- Hf(NEtMe)4 adsorbed on bare Si0.5Ge0.5(100), with buckled dimers (p(2×2)), coverage 0.41 per nm², intact: r2SCAN+rVV10 (remark: one random arrangement of the alloy) shortest bond from adsorbate Hf to surface Ge 3.01 Å, shortest bond from adsorbate N to surface Si 1.87 Å, largest change in Hf-N bond length on adsorption 0.345 Å, largest change in C-N bond length on adsorption 0.055 Å, largest change in C-H bond length on adsorption -0.014 Å